AgKBr6 (space group P-1, triclinic) by HSE -> computed direct band gap 2.05 eV, computed Eg (with SOC) 2.00 eV
Gd2CI2 (space group P-3m1, trigonal) by HSE -> computed direct band gap 1.15 eV, computed Eg (with SOC) 0.87 eV
C20H26CuN4O8 (space group P-1) by HSE -> computed direct band gap 3.26 eV
ordered Sr3Sb1.5P0.5 (space group P21/c, monoclinic) by HSE -> computed direct band gap 1.41 eV, computed Eg (with SOC) 1.34 eV, computed min. direct gap (incl. SOC) 1.34 eV